Calculated properties

r²SCAN+rVV10 run on slab model of the orthorhombic Pca21 Hf0.5Zr0.5O2 (011) surface (free-standing, 8 cation layers), P_s along c, interleaved Hf and Zr atomic layers, double-sided HCl adsorption, 1 per side per 37 Å² cell (remark: not checked against measurements; it may have no barrier to the lower form; only metastable) finished: mean cation Bader charge Q_B in cation layer 7 from the positively polarised surface = 2.66 e, mean cation Bader charge Q_B in cation layer 8 from the positively polarised surface = 2.63 e
HSE run on an O vacancy near the interface of amorphous HfO2 on amorphous InGa3Zn2O8, 2.5 Å into the amorphous InGa3Zn2O8 from interface 1, at a site bonded to 2 Ga + 1 In (remark: one site in one model) finished: total spin moment in charge state +1 = 1 Bohr magnetons, shortest Ga-In distance across the vacancy in charge state +1 = 3.25 Å, largest Hirshfeld-projected spin on any one atom, an In atom, charge state +1 = 0.44 Bohr magnetons
rev-vdW-DF2 run on surface reaction N2(ads) → 2 N(ads) on Si-terminated WSi2(112) (tetragonal phase) (remark: not checked against measurements) finished: reaction energy relative to isolated adsorbed species, without coadsorbate interactions = -1.82 eV
one-shot HSE06 on r²SCAN+rVV10 orbitals and geometries run on slab model of the orthorhombic Pca21 HfO2 (111) surface (free-standing, 8 cation layers), c-axis polarization, 45 Å² cell, 4 H2O added to each surface, 1 H⁺ relocated from the positively poled to the negatively poled surface (remark: not checked against measurements; some molecules are loosely bound and turn easily; sensitive to the arrangement of H) finished: ionisation potential shift relative to the clean slab (measured from the bulk valence band maximum, averaged over the two faces) = -1.67 eV
GGA-PBEsol run on rutile-type TiO2 with 2 substitutional Al on the Ti sublattice and 1 vacancy on the O sublattice per 8-formula-unit cell, lowest-energy arrangement considered, +2% biaxial epitaxial strain, (110) film, space group Cm, No. 8, ideal rutile axes ordered a ≤ b (remark: not checked against measurements; undoped rutile TiO2 comes out much too soft; includes local shifts around the defects) finished: average polar displacement of Ti along a = 0.025 Å, polar displacement parallel to b averaged over titanium sites = 0.025 Å, mean Ti polar displacement along the c axis = 0.111 Å
ωB97M-V//PBE0-D3(BJ) run on gas-phase reaction CuCp + H2O → Cu(OH) + CpH (remark: not checked against measurements; the saddle lies below the separated products; the barrier from the reactants' complex may be much higher) finished: single-step enthalpy barrier at 298 K from separated reactants = 14.4 kJ mol⁻¹, ΔG^‡ at 298 K, 1 bar for one step, referenced to isolated reactants = 56 kJ mol⁻¹, ΔG^‡ at 500 K, 1 bar for one step, referenced to isolated reactants = 85 kJ mol⁻¹, ΔG^‡ at 700 K, 1 bar for one step, referenced to isolated reactants = 113 kJ mol⁻¹
rev-vdW-DF2 run on SiN/t-MoSi2(112) (Si-terminated) (remark: the surface itself rearranges) finished: net charge of the adsorbed species by Bader analysis = -1.42 e, work function change upon adsorption at one adsorbate per 1.24 nm² = 0.08 eV, highest harmonic vibrational frequency of the adsorbate = 651 cm-1
r²SCAN run on V_O–S complex near the a-HfO2/a-In3GaZn2O8 interface, 0.1 Å into the a-HfO2 from interface 1 (remark: one site in one model; a lower structure may be missing; not checked against measurements) finished: energy released on binding a free S atom, with the Fermi level at the conduction-band minimum of amorphous In3GaZn2O8 = 2.43 eV
r²SCAN-D4//PBE0-D3(BJ) run on gas-phase reaction Si(NMe2)3(OEt) → Si(NMe2)3 + OEt (remark: not checked against measurements) finished: bond dissociation enthalpy, ΔH_298 = 467.0 kJ mol⁻¹
r²SCAN+rVV10 run on oxygen-deficient ferroelectric o-phase ZrO2 (Pca2_1), uncompensated, O-site vacancy fraction 1.56%, unstrained Zr32O63 supercell finished: volume per cation = 33.84 Å³, ⟨δ_polar⟩ of the anions from fluorite sites = 0.297 Å
HISS run on amorphous indium gallium oxide (1:5 In:Ga) with one O replaced by F, on a threefold-coordinated O site with Ga (1.87, 1.94 Å) and In (2.16 Å) neighbors in the pristine host (remark: a learned potential made the glass; not checked against measurements; one site in one model) finished: transition level ε(+/-) measured down from the CBM = 0.46 eV
scalar-relativistic Hartree-Fock run on free pair of neutral beryllium and argon atoms, CM-frame energies, classical scattering off the repulsive wall of the lowest electronic state found (remark: not checked against measurements) finished: momentum-transfer cross section at 100 eV = 2.00 Å², momentum-transfer cross section at 300 eV = 0.902 Å², momentum-transfer cross section at 1000 eV = 0.342 Å², momentum-transfer cross section at 3000 eV = 0.118 Å²
r²SCAN+rVV10 run on a-Al2O3 (F coverage: 7.2 nm⁻²), reaction MoF6 → MoF5* + F*, surface cell area 1.11 nm² (remark: one patch of a glass that a learned potential made; the slab has a lower form) finished: interatomic distance across the newly formed Mo–O bond in the relaxed product = 1.80 Å, interatomic distance across the newly formed F–Al bond in the relaxed product = 1.66 Å
PBE0-D3(BJ) run on gas-phase reaction Al(OiPr)3 → Al(OH)(OiPr)2 + propene finished: magnitude of the imaginary frequency at the transition state = 1826 cm-1, d(C-H) of the breaking bond in the transition state = 1.327 Å, d(O-C) of the breaking bond in the transition state = 1.999 Å, length of the incipient O-H bond at the first-order saddle point = 1.316 Å
RPBE at r²SCAN's lattice run on α-quartz SiO2 (P3221), interstitial F, charge 0, C1 symmetry finished: length of the defect's F-Si bond = 1.694 Å
r²SCAN-D4//ωB97X-D3(BJ) run on the gas-phase dissociative electron attachment e⁻ + GeF4(OMe2) → GeF3(OMe2)⁻ (as loosely held pieces) + F (remark: not checked against measurements) finished: minimum energy thermochemically required for the reaction at 0 K = 1.73 eV